- PbGa2 in Fd-3m: PET-OMat-S (machine-learned potential) B0 37 GPa
- SnGe4Si in C2: PET-OMAD-S (machine-learned potential) B0 53 GPa
- Hg2SeTe in R3m: PET-OMat-S (machine-learned potential) B0 36 GPa
- GaY5N6 in P-6m2: DFT-r2SCAN B0 136 GPa